DFT results

With PET-MAD-S 1.6 (machine-learned potential), we obtain for FrNa2AsS4 in #121 (under biaxial strain of +1.5% in the (100) plane) an energy relative to the unstrained cell of 1.288 meV/atom and a mean in-plane stress, positive in tension of 0.478 GPa.
Calculations on brownmillerite Sr2In2O5 in Ima2 (+2.4% biaxial strain in the (100) plane) with DFT-r2SCAN yield an energy relative to the unstrained cell of 8.951 meV/atom and a mean in-plane stress, positive in tension of 3.772 GPa.
With DFT-r2SCAN, we obtain for BaSrSeSO8 in #156 (+1% biaxial strain in (10-10), no Poisson relaxation) an energy relative to the unstrained cell of 1.103 meV/atom and a mean in-plane stress, positive in tension of 1.011 GPa.
Calculations on AgHg2GaS4 in #121 (+2% biaxial strain in (001), no Poisson relaxation) with DFT-PBEsol yield an energy relative to the unstrained cell of 7.681 meV/atom and a mean in-plane stress, positive in tension of 2.542 GPa.
With r2SCAN+D3(BJ), we obtain for C2BiO3 in C2/m (-1.6% biaxial strain in the (100) plane) an energy relative to the unstrained cell of 3.237 meV/atom and a mean in-plane stress, positive in tension of -2.401 GPa.
With PET-OMAD-S (machine-learned potential), we obtain for Cd4Hg2STe5 in #156 (under biaxial strain of +2% in the (0001) plane) an energy relative to the unstrained cell of 5.682 meV/atom and a mean in-plane stress, positive in tension of 1.387 GPa.
With MACE-MPA-0 (machine-learned potential), we obtain for Heusler LuPd2Sn (+2.25% shear, axes [001] and [110]) an energy relative to the unstrained cell of 1.472 meV/atom and a shear stress of 1.128 GPa.
Calculations on rutile SnO2 in P42/mnm (-1% biaxial strain in the (100) plane) with rigid-ion Morse (force field) yield an energy relative to the unstrained cell of 2.460 meV/atom and a mean in-plane stress, positive in tension of -3.322 GPa.
With DFT-PBEsol, we obtain for In3Ga2P2Sb3 in #160 (uniaxial strain ε = +0.5% along [0001]) an energy relative to the unstrained cell of 0.204 meV/atom and a uniaxial stress, positive in tension of 0.456 GPa.
With MACE-MPA-0 (machine-learned potential), we obtain for wurtzite ZnTe in P63mc (+1.5% uniaxial strain along [0001]) an energy relative to the unstrained cell of 1.556 meV/atom and a uniaxial stress, positive in tension of 1.107 GPa.
Calculations on wolframite-type scandium niobate in #13 (under biaxial strain of +3% in the (001) plane) with r2SCAN+D3(BJ) yield an energy relative to the unstrained cell of 18.58 meV/atom and a mean in-plane stress, positive in tension of 8.251 GPa.
With DFT-PBEsol, we obtain for BeO in P42/mnm (-1% uniaxial strain along [110]) an energy relative to the unstrained cell of 0.752 meV/atom and a uniaxial stress, positive in tension of -3.375 GPa.
With DFT-PBEsol, we obtain for ferroselite (iron diselenide) (+3% biaxial strain in (010), no Poisson relaxation) an energy relative to the unstrained cell of 28.53 meV/atom and a mean in-plane stress, positive in tension of 9.012 GPa.
Calculations on Ca2N2F in #15 (under biaxial strain of +1% in the (001) plane) with PET-OMat-S (machine-learned potential) yield an energy relative to the unstrained cell of 1.045 meV/atom and a mean in-plane stress, positive in tension of 1.087 GPa.
With PBEsol+U, we obtain for zinc aluminum selenide in #111 (uniaxial strain ε = +0.75% along [110]) an energy relative to the unstrained cell of 0.349 meV/atom and a uniaxial stress, positive in tension of 0.634 GPa.
Calculations on MgTe in Fm-3m (+1.5% biaxial strain in the (001) plane, other dimensions held) with DFT (LDA) yield an energy relative to the unstrained cell of 3.971 meV/atom and a mean in-plane stress, positive in tension of 1.822 GPa.
Calculations on Gd3GaO in #221 (uniaxial strain ε = -1.2% along [001]) with MACE-MPA-0 (machine-learned potential) (remark: not the ground state) yield an energy relative to the unstrained cell of 1.281 meV/atom and a uniaxial stress, positive in tension of -1.566 GPa.
Calculations on HfNb2N in #129 (+3% biaxial strain in (001), no Poisson relaxation) with OFR2 yield an energy relative to the unstrained cell of 34.98 meV/atom and a mean in-plane stress, positive in tension of 11.93 GPa.
Calculations on GST124 in #160 (+0.75% shear, axes [1-100] and [0001]) with rVV10 yield an energy relative to the unstrained cell of 0.062 meV/atom and a shear stress of 0.081 GPa.
Calculations on B3N2P in I-4m2 (-0.75% biaxial strain in the (110) plane) with GFN1-xTB (tight binding) yield an energy relative to the unstrained cell of 1.619 meV/atom and a mean in-plane stress, positive in tension of -4.476 GPa.
With DFT-r2SCAN, we obtain for Na2PbI4 in #65 (under biaxial strain of -1.2% in the (001) plane) an energy relative to the unstrained cell of 0.834 meV/atom and a mean in-plane stress, positive in tension of -0.290 GPa.
Calculations on InAlPAs in P3m1 (-3% uniaxial strain along [1-100]) with GFN1-xTB (tight binding) yield an energy relative to the unstrained cell of 2.506 meV/atom and a uniaxial stress, positive in tension of -0.831 GPa.
With DFT-PBEsol, we obtain for Pb2SnSe2Te in #164 (under biaxial strain of +1.5% in the (10-10) plane) an energy relative to the unstrained cell of 3.242 meV/atom and a mean in-plane stress, positive in tension of 1.167 GPa.
With rVV10, we obtain for tin disulfide in #166 (under uniaxial strain of +4.5% in the [1-100] direction, other dimensions fixed) an energy relative to the unstrained cell of 15.55 meV/atom and a uniaxial stress, positive in tension of 4.433 GPa.